DFT results

| crystal | case | method | average interatomic distance in the bonds that stretch [Å] |
|---|---|---|---|
| hydroxylated (101) face of α-cristobalite SiO₂ with 4.9 OH nm⁻² present as single silanols | band of the Hf-O stretch of OH bonded to Hf (mixed with the bend of OH bonded to Hf; the 3rd highest in wavenumber of 3 such; 2 modes per cell) at the reacting site before the step Hf-O-H* + ZnEt2 → Hf-O-ZnEt* + C2H6 (earlier: HfCl4 binds at O-H and loses Cl as HCl, then H2O replaces the grafted group's Cl with OH, releasing HCl (three times)), simulation cell of 1.6 nm² | PBEsol | 2.028 |